Calculated properties

According to LAK, PtTa₄C₄Sn (P3m1, trigonal) (at 3 GPa) has a V/N of 16.0 Å3/atom.
At the GGA-PBEsol level, CaZn₃O₄ (R3m, rhombohedral) (-3.6% uniaxial strain along [11-20]) shows a theoretical bandgap of 1.01 eV.